Calculated properties

We ran EAM (force field) on MgPt5 (Cmmm) (ε_[100] = +0.75%, uniaxial) and found that its strain energy is 0.269 meV/atom and its uniaxial stress (tension positive) is 0.742 GPa.

We ran SevenNet-0+D3(BJ) (machine-learned potential) on MgGa2Se3Te (P1) (ε_[010] = +0.75%, uniaxial) and found that its strain energy is 0.125 meV/atom and its uniaxial stress (tension positive) is 0.206 GPa.

When ordered Sc0.5In0.25Ga0.25N (R3m) (ε_[0001] = +2.4%, uniaxial) is calculated with r²SCAN, the strain energy is 7.638 meV/atom and the uniaxial stress (tension positive) is 9.352 GPa.

We ran GFN1-xTB (tight binding) on 2H-germanium (ε = +2% along [1-100], all other strain components zero) and found that its strain energy is 3.440 meV/atom and its uniaxial stress (tension positive) is 2.239 GPa.

When B3As2Sb (I-4m2) (+2.25% shear, axes [001] and [110]) is calculated with GGA-PBEsol, the strain energy is 3.008 meV/atom and the shear stress τ is 2.854 GPa.

When ordered Sr0.5Ca0.5HfN2 (P4mm) ((001)-plane biaxial strain: +1.6%, cell clamped out of plane) is calculated with r²SCAN+D3(BJ), the strain energy is 7.442 meV/atom and the mean in-plane normal stress in the tension-positive convention is 4.503 GPa.

When ordered In0.5Al0.5P0.25As0.75 (P-4m2) ((110)-plane biaxial strain: +2%, cell clamped out of plane) is calculated with PET-MAD-S 1.6+D3(BJ) (machine-learned potential), the strain energy is 8.798 meV/atom and the mean in-plane normal stress in the tension-positive convention is 2.748 GPa.

When Cs2TiSe3 (Cmcm) (-1% biaxial strain in the (010) plane) is calculated with GGA-PBEsol, the strain energy is 0.929 meV/atom and the mean in-plane normal stress in the tension-positive convention is -0.449 GPa.

When AcHgO6I (P312) ((10-10) in-plane biaxial strain of +3%) is calculated with PET-MAD-S 1.6+D3(BJ) (machine-learned potential), the strain energy is 9.053 meV/atom and the mean in-plane normal stress in the tension-positive convention is 3.140 GPa.

We ran SevenNet-0 (machine-learned potential) on cubic strontium ferrate(IV) ((110) in-plane biaxial strain of -1.5%) and found that its strain energy is 3.415 meV/atom and its mean in-plane normal stress in the tension-positive convention is -3.136 GPa.

We ran r²SCAN on 2H-zinc sulfide (+6.75% shear, axes [0001] and [11-20]) and found that its strain energy is 8.270 meV/atom and its shear stress τ is 1.994 GPa.

When Ge2Si (P3m1) ((0001)-plane biaxial strain: -2.25%, cell clamped out of plane) is calculated with r²SCAN, the strain energy is 15.90 meV/atom and the mean in-plane normal stress in the tension-positive convention is -5.281 GPa.

When rock-salt sodium fluoride ((111)-plane biaxial strain: +3%, cell clamped out of plane) is calculated with PET-OMat-S+D3(BJ) (machine-learned potential), the strain energy is 7.652 meV/atom and the mean in-plane normal stress in the tension-positive convention is 3.131 GPa.

We ran BEEF-vdW on Cs2AgAuTe2 (P-6m2) (ε_[0001] = -1%, uniaxial) and found that its strain energy is 0.359 meV/atom and its uniaxial stress (tension positive) is -0.258 GPa.

When SnSi6C (Pm) ((100) in-plane biaxial strain of -1.5%) is calculated with r²SCAN+rVV10, the strain energy is 6.368 meV/atom and the mean in-plane normal stress in the tension-positive convention is -3.767 GPa.

We ran r²SCAN on CsKWO2F4 (Cm) ((001) in-plane biaxial strain of +1.5%) and found that its strain energy is 1.015 meV/atom and its mean in-plane normal stress in the tension-positive convention is 0.580 GPa.